## I2Ni5O12 (P1)
r2SCAN+rVV10 results
E_f: -0.80 eV per atom